MACE-MPA-0 (machine-learned potential) run on VNi7 (space group Fm-3m) finished: formation energy per atom = -0.1 eV per atom
r2SCAN meta-GGA run on Al2 Cu2 Ir1 Pt1 (space group Fmm2, #42) finished: formation energy per atom = -0.2 eV per atom
rMS-RPBEl run on Ag2 Hf1 Rb2 S4 (space group C222, #21) finished: formation energy per atom = -1.0 eV per atom
HSE06 hybrid DFT run on ScInPo2 (space group P-3m1) (remark: doubtful: it includes the strain energy of another functional's geometry) finished: formation energy per atom = -0.8 eV per atom